Computed values

compound; symmetry; functional; formation energy per atom [eV per atom]
Th2Au intermetallic; I4/mcm; r2SCAN meta-GGA; -0.46
Pb5Zn2F14; P-1; r2SCAN meta-GGA; -2.54
cobalt rhodium oxide CoRhO3; Pna21; r2SCAN meta-GGA; -1.06
yttrium silver sulfide YAgS2; Pnma; r²SCAN+rVV10; -1.57
LaZrTa5W3 intermetallic; P4/nmm; r2SCAN meta-GGA; -0.01
Ba2MgC6O6N6; R-3; r2SCAN meta-GGA; -1.32
cesium calcium zirconium fluoride CsCaZrF7; Cmcm; PBE0; -3.86
Ca2FeO3I; P4/nmm; r²SCAN+U+rVV10; -2.44